DFT results

## CaCuScTe3 (Pnma)
r2SCAN+rVV10 shifted to the HSE06 gap results
index of refraction along a at a wavelength of 589 nm: 3.50
index of refraction along b at a wavelength of 589 nm: 3.90
refractive index along the c axis at 589 nm: 4.23

## Tl5PaS5 (C2/m)
DFT-HSE06 results
calculated energy band gap: 1.85 eV

## Na2InVCl6 (P1)
r2SCAN+U+rVV10 results
ΔE_hull: 110 meV atom⁻¹
crystallographic density Dx: 2.79 g/cc

## CuF3 (C2/m)
r2SCAN+rVV10 shifted to the HSE06 gap results
RI (long-wavelength limit): 1.77
high-frequency relative permittivity: 3.12
589 nm refractive index: 1.83
long-wavelength refractive-index anisotropy: 0.123
birefringence value (Δn) at λ = 589 nm: 0.141
Abbe value: 16

## AuF (P21/m)
r2SCAN+rVV10 results
real part of the dielectric constant at a wavelength of 633 nm: 7.4
imaginary part of the relative permittivity at 633 nm: 9.0

## Au5Bi2Sb2 (C2/m)
r2SCAN+rVV10 results
absorption cross section per unit volume of a small sphere in water from 400 to 700 nm: 14 μm²/μm³
absorption cross section per unit volume of a small sphere in water from 700 to 1350 nm: 2.8 μm²/μm³

## Mg12In6Ga (R-3)
DFT-r2SCAN results
plasma frequency ωp: 4.71 eV
rms band velocity at the Fermi level: 7.10 ×10⁵ m/s
ρλ: 16.7 ×10⁻¹⁶ Ω m²
lowest free-carrier plasma energy: 4.32 eV
ħω_p (max): 4.89 eV
ρλ product along the best axis: 15.5 ×10⁻¹⁶ Ω m²

## Hf2ON2 (C2/m)
DFT-r2SCAN results
average net Bader charge per Hf atom: 2.49 e
average net Bader charge per O atom: -1.36 e
average net Bader charge per N atom: -1.81 e